Computed values

Calculations on TaBiSr₂O₆ in I4/m, #87 with SevenNet-0 (machine-learned potential) yield a heat of formation of -2.6 eV atom⁻¹.